Computed values

Task: estimate the LAK with a full core hole on r2SCAN geometries result for an O atom (neighbours In at 2.10 Å (which has 5 O), In at 2.21 Å (6 O), In at 2.21 Å (6 O); 2.48 Å from the defect) at an O vacancy (charge +2; the missing O was bonded to 3 In; nearest metals In at 2.5 Å, In at 2.7 Å, In at 2.8 Å, In at 2.9 Å and In at 3.6 Å) in amorphous In2O3 (1 eV broadening, energy scale calibrated to ZnO's measured peak) (remark: such values missed their lab check; a learned potential made the glass).
Answer: oxygen K-edge XAS onset (0.25 Mb cross-section threshold) 530.49 eV, normalized first moment of the O K-edge XAS spectrum over 528–548 eV 538.06 eV, energy of the 1st of 3 peaks in the oxygen K-edge X-ray absorption spectrum 533.2 eV, O K-edge XAS peak position (peak 2 of 3) 538.4 eV and energy position of peak 3 of 3 in the O K-edge absorption spectrum 541.8 eV